Computed values

When a vanadium atom occupying an yttrium lattice site in tetragonal YSi$_2$ (1 in 10) is calculated with HSE (remark: doubtful), the energy of substitution is 2.52 eV.
When the (100) MgRb$_2$ClBr$_3$ surface (Immm, orthorhombic) (12.5 Å film) is calculated with r²SCAN, the calculated direct gap E$_g$,dir is 4.603 eV.
When InTi$_4$SbN$_2$ (P-6m2, hexagonal) is calculated with r²SCAN+D3(BJ), the D(E) averaged from about 0.4 eV below to about 0.4 eV above E$_F$ is 0.571 states/eV per atom.
When the (11-20) Al$_3$InBAs$_5$ surface (R3m, rhombohedral) (7.9 Å film) is calculated with DFT-LDA, the calculated direct gap E$_g$,dir is 1.107 eV.